Simulation summary

We ran PBE on TiVO3 (R3c) (remark: not the ground state) and found that its cell volume per atom is 10.3 Å³/atom.